Calculated properties

We ran r2SCAN+rVV10 on F5V (P2_12_12_1, No. 19) and found that its stiffness coefficient c44 is 9.2 GPa, its stiffness coefficient c55 is 10.6 GPa and its stiffness coefficient c66 is 11.5 GPa.
When AgIn2Sc3 (P4/mmm, No. 123) is calculated with DFT (r2SCAN), the stiffness coefficient c11 is 98.7 GPa, the stiffness coefficient c12 is 62.9 GPa, the stiffness coefficient c13 is 68.0 GPa, the stiffness coefficient c33 is 96.3 GPa, the stiffness coefficient c44 is 59.3 GPa and the stiffness coefficient c66 is 52.7 GPa.
When AlNi3Si (C2/m, No. 12) is calculated with DFT (r2SCAN), the stiffness coefficient c46 is 21.9 GPa.
We ran DFT (r2SCAN) on NbNi2P2 (P-3m1, No. 164) and found that its stiffness coefficient c11 is 301 GPa, its stiffness coefficient c12 is 137 GPa, its stiffness coefficient c13 is 146 GPa, its stiffness coefficient c33 is 291 GPa, its stiffness coefficient c44 is 67.3 GPa and its stiffness coefficient c14 is 25.5 GPa.
When C20H18N4NiO6 (P-1) is calculated with r2SCAN+rVV10, the stiffness coefficient c44 is 11.5 GPa, the stiffness coefficient c55 is 10.3 GPa, the stiffness coefficient c66 is 17.7 GPa, the stiffness coefficient c14 is 0.7 GPa, the stiffness coefficient c15 is 5.6 GPa and the stiffness coefficient c16 is 2.7 GPa.
We ran r2SCAN+rVV10 on S2SeSr3 (Immm, No. 71) and found that its stiffness coefficient c44 is 25.6 GPa, its stiffness coefficient c55 is 51.6 GPa and its stiffness coefficient c66 is 25.8 GPa.
When Mn2Pt9Sc (P4/mmm, No. 123) is calculated with DFT (r2SCAN), the stiffness coefficient c11 is 312 GPa, the stiffness coefficient c12 is 180 GPa, the stiffness coefficient c13 is 179 GPa, the stiffness coefficient c33 is 313 GPa, the stiffness coefficient c44 is 111 GPa and the stiffness coefficient c66 is 113 GPa.
We ran r2SCAN+rVV10 on C9H13NO6S (P2_1, No. 4) and found that its stiffness coefficient c46 is 1.8 GPa.
We ran r2SCAN+U on CaMn2O6 (C2/m, No. 12) and found that its stiffness coefficient c46 is 15.6 GPa.
We ran r2SCAN+rVV10 on C6H10N8S2 (C2/c, No. 15) and found that its stiffness coefficient c11 is 23.3 GPa, its stiffness coefficient c12 is 10.6 GPa, its stiffness coefficient c13 is 16.3 GPa, its stiffness coefficient c22 is 38.4 GPa, its stiffness coefficient c23 is 8.5 GPa and its stiffness coefficient c33 is 17.4 GPa.
When AgAu5Zn6 (Immm, No. 71) is calculated with DFT (r2SCAN), the stiffness coefficient c44 is 55.7 GPa, the stiffness coefficient c55 is 8.7 GPa and the stiffness coefficient c66 is 53.3 GPa.
We ran DFT (r2SCAN) on Ba2In13Ir4 (Cmc2_1, No. 36) and found that its stiffness coefficient c44 is 32.4 GPa, its stiffness coefficient c55 is 43.1 GPa and its stiffness coefficient c66 is 42.8 GPa.
We ran DFT (r2SCAN) on Ge2PdPt2Sr (P-3m1, No. 164) and found that its stiffness coefficient c11 is 204 GPa, its stiffness coefficient c12 is 111 GPa, its stiffness coefficient c13 is 64.4 GPa, its stiffness coefficient c33 is 113 GPa, its stiffness coefficient c44 is 39.5 GPa and its stiffness coefficient c14 is 23.1 GPa.
When AlBaSi (P-6m2, No. 187) is calculated with DFT (r2SCAN), the stiffness coefficient c11 is 122 GPa, the stiffness coefficient c12 is 31.6 GPa, the stiffness coefficient c13 is 22.2 GPa, the stiffness coefficient c33 is 82.6 GPa and the stiffness coefficient c44 is 38.0 GPa.
When BiLa2O6Rh (P2_1/c, No. 14) is calculated with DFT (r2SCAN), the stiffness coefficient c46 is 7.2 GPa.
We ran r2SCAN+rVV10 on GaPS2Se2 (P1, No. 1) and found that its stiffness coefficient c45 is -0.2 GPa, its stiffness coefficient c46 is -1.0 GPa and its stiffness coefficient c56 is 2.4 GPa.